First-principles data

At the r2SCAN meta-GGA level, CuHg2AlS4 (I-4) shows a valence-band hole effective mass within the ab plane of 1.1 m₀ and a hole effective mass along c of 1.2 m₀.